Crystal & Space group & System & Theory & Result \\
\hline
gallium aluminum arsenide (Ga$_7$AlAs$_8$) & No. 216 & Au atom occupying an Al lattice site, alloy with an ordered atomic arrangement & r2SCAN & Bader charge of the Au atom (defect charge -1) -0.28 e; Bader charge of the Au atom (defect charge -2) -0.33 e \\
macedonite (PbTiO$_3$) & - & Au atom occupying a Ti lattice site & r2SCAN & Bader charge of the Au atom (defect charge +1) 1.75 e; Bader charge of the Au atom (defect charge 0) 1.44 e; Bader charge of the Au atom (defect charge -1) 1.26 e; Bader charge of the Au atom (defect charge -3) 0.43 e \\